Calculated properties

1. AuScSr2O6 [Fm-3m]: r2SCAN formation energy from the elements -2.33 eV atom⁻¹
2. RhCsS2 [R3m]: HSE06 formation energy from the elements -0.88 eV atom⁻¹
3. InCoFe [I4mm]: HSE06 (remark: doubtful: it includes the strain energy of another functional's geometry) formation energy from the elements 0.00 eV atom⁻¹
4. vacancy-ordered double perovskite SnK2I6 [Fm-3m]: LDA (remark: doubtful: it includes the strain energy of another functional's geometry) formation energy from the elements -1.14 eV atom⁻¹
5. Sc6Lu2SbAs7 [Imm2]: r2SCAN formation energy from the elements -1.54 eV atom⁻¹
6. Zn3Zr2Hf [I4/mmm]: PBEsol formation energy from the elements -0.27 eV atom⁻¹
7. Ge2TiCl7F [Cm]: LDA (remark: doubtful: it includes the strain energy of another functional's geometry) formation energy from the elements -1.49 eV atom⁻¹
8. CuCo2VZr2 [P1]: r2SCAN formation energy from the elements -0.14 eV atom⁻¹